Simulation summary

Task: estimate the vdW-DF3-opt2 result for GaAlNAs in Pmn2_1.
Answer: formation energy from the elements -0.6 eV per atom

Q: What does BEEF-vdW give for In5Ge in Cmmm?
A: The V/N is 27 Å3/atom.